formula, symmetry, case, functional, result
CaMg8Pd4, C2/m, "Cu_Pd, 1 in 8", DFT (r2SCAN), unit-cell parameter a 10.89 Å; unit-cell parameter b 9.417 Å; unit cell dimension c 5.612 Å; mean dopant–neighbour distance over the 10 closest atoms 2.802 Å; change in cell volume per atom -0.238 %
Pt2NiCu9, P-3m1, -, DFT-PBEsol, unit-cell parameter a 5.137 Å; unit cell dimension c 6.267 Å